| Formula | Space group | System | Theory | Result | experimental value |
|---|---|---|---|---|---|
| chalcopyrite BeCN<sub>2</sub> | I-42d | - | PBE | ΔH<sub>f</sub> -0.35 eV/atom | - |
| Na2Li3B5O10 | P21/c | - | HSE06 | average volume per atom 10.0 Å³ per atom | - |
| HfO2 | Pca21 | - | r2SCANh | ΔH<sub>f</sub> -3.81 eV/atom | HfO2 (phase not stated): formation enthalpy -1114 kJ/mol (298 K) |
| Tl<sub>3</sub>Cu<sub>2</sub>Br<sub>5</sub> | R32 | - | HSE06 | calculated band gap 1.94 eV | - |
| LuCu4In | F-43m | - | r2SCAN | average volume per atom 14.9 Å³ per atom | - |
| Mg2Co3O8 | P-1 | - | r2SCAN+U | calculated band gap 1.52 eV | - |
| Ti<sub>3</sub>Cr<sub>3</sub>SbAs<sub>2</sub> | P-62m | double counting: fixed, kelvin: 600 | PBEsol+DMFT at 600 K with a fixed double counting | DMFT magnetic-ion character of the band-edge states (lesser of the two edge values, 0 if there is no gap or a broad band defines it) 0.0 % | - |
| CaMgCoH<sub>5</sub> | P4/nmm | - | HSE06 | calculated band gap 1.35 eV | - |